Calculated properties

InCrO4 (Cmcm, No. 63) by r2SCAN+U → isochoric specific heat at 298 K 0.482 J/(g K)
AgPt2S4 (P2/m, No. 10), holes by HSE06 + SOC → highest power factor over relaxation time (300 K) 4.7 ×10¹⁰ W/(m K² s), highest power factor over relaxation time (600 K) 12 ×10¹⁰ W/(m K² s), highest power factor over relaxation time (900 K) 19 ×10¹⁰ W/(m K² s)
La3AlSe6 (Cmc21) by r2SCAN+rVV10 and r2SCAN → electron Frohlich coupling 2.07, electron polaron binding 56 meV, electron polaron mass 1.7 m_e, hole Frohlich coupling 2.36, hole polaron binding 63 meV, hole polaron mass 2.3 m_e
BaLa2In2S7 (Pbam, No. 55) by DFT-HSE06 → electronic permittivity 6.06, refractive index 2.46, birefringence 0.028, reflectance below the gap 0.178, electronic polarisability 44.8 Å³ per formula unit
InGeWO6 (P4_2nm, No. 102), for T = 300 K by r2SCAN+U → median free path (heat carriers) 64 nm, median speed (heat carriers) 3.4 km/s, median lifetime (heat carriers) 16 ps
LiSr2Fe2N3 (C2/c) by r2SCAN and HSE06 → electronic permittivity 6.71, ionic permittivity 7.44, refractive index 2.59, birefringence 0.464, reflectance below the gap 0.196, electronic polarisability 19.1 Å³ per formula unit
AlP (P42/mnm) by DFT-r2SCAN → vibrational free energy (50 K) 56 meV/atom, vibrational free energy (100 K) 55 meV/atom, vibrational free energy (200 K) 45 meV/atom, vibrational free energy (298 K) 27 meV/atom, vibrational free energy (600 K) -66 meV/atom, vibrational free energy (1000 K) -246 meV/atom
MgBeS2 (Cm, No. 8) by DFT-r2SCAN (remark: signs depend on the cell's orientation) → Pockels coefficient (r21) -0.08 pm/V, Pockels coefficient (r31) -0.05 pm/V, Pockels coefficient (r13) -0.04 pm/V, Pockels coefficient (r51) -0.02 pm/V
NaCl-type InP by DFT-r2SCAN → highest phonon frequency 271 cm-1, mean phonon frequency 144 cm-1, Debye temperature of the mean phonon frequency 276 K, widest phonon gap 0 cm-1, zero point energy 26.7 meV/atom, isochoric specific heat at 298 K 0.326 J/(g K); vs measured: InP (zincblende, F-43m): Debye temperature 321 K (300 K)
InVO4-III by DFT-r2SCAN → highest phonon frequency 1008 cm-1, highest longitudinal phonon frequency at gamma 1008 cm-1, mean phonon frequency 394 cm-1, Debye temperature of the mean phonon frequency 757 K, widest phonon gap 150 cm-1, zero point energy 73.3 meV/atom
Lu2NiMnO6 (P2_1/c, No. 14) by DFT-HSE06 → electronic permittivity 5.30, refractive index 2.30, birefringence 0.060, reflectance below the gap 0.156, electronic polarisability 14.8 Å³ per formula unit
inverse spinel MgIn2O4 (Imma, No. 74), electrons by HSE06 + SOC → Seebeck coefficient at 300 K (doping 1e+18 per cm³) -321 μV/K, Seebeck coefficient at 300 K (doping 1e+19 per cm³) -142 μV/K, Seebeck coefficient at 300 K (doping 1e+20 per cm³) -38 μV/K
Cs3Tl2Cl9 (R-3c, No. 167) by r2SCAN+rVV10 → percent change of axes for 1 percent of volume (a) 0.29, percent change of axes for 1 percent of volume (c) 0.43
Ca2InIrO6 (P2_1/c, No. 14) by PBEsol+U (remark: without LO-TO splitting) → top optical phonon 711 cm-1
Cs3V2Br9 (P6_3/mmc, No. 194), for T = 300 K by r2SCAN+U+rVV10 → frequency below which heat is carried in 100 nm grains (50%) 26 cm-1, frequency below which heat is carried in 100 nm grains (90%) 64 cm-1
FeI2 (C2/m, No. 12) by r2SCAN+U+rVV10 → mean phonon frequency (Fe) 131 cm-1, mean phonon frequency (I) 85 cm-1